Calculated properties

Task: estimate the ωB97M-V//ωB97X-D3(BJ) result for gaseous InMe2(SiMe3) (name: dimethyl(trimethylsilyl)indium) (remark: not checked against measurements).
Answer: vertical ionization energy 8.09 eV, adiabatic ionization energy 7.26 eV, adiabatic electron affinity 0.44 eV and anion vertical detachment energy 1.10 eV

Task: estimate the ωB97M-V//ωB97X-D3(BJ) result for gaseous SnMe3(CH2tBu) (name: trimethyl(neopentyl)tin) (remark: not checked against measurements).
Answer: vertical ionization energy 9.05 eV and adiabatic ionization energy 8.11 eV

Q: What does PBE0-D3(BJ)//ωB97X-D3(BJ) give for gaseous ReF (name: rhenium monofluoride) (remark: not checked against measurements; includes a large, rough spin-orbit shift; a ground state's spin is unsure)?
A: The vertical ionization energy is 8.09 eV, the adiabatic ionization energy is 8.06 eV, the vertical electron affinity is 0.99 eV and the adiabatic electron affinity is 1.19 eV.

Q: What does B2GP-PLYP-D3(BJ)//ωB97X-D3(BJ) give for gaseous Zr(OiPr)3 (name: triisopropoxozirconium) (remark: not checked against measurements)?
A: The vertical ionization energy is 5.79 eV, the adiabatic ionization energy is 5.55 eV, the vertical electron affinity is 0.24 eV, the adiabatic electron affinity is 0.29 eV and the anion vertical detachment energy is 0.32 eV.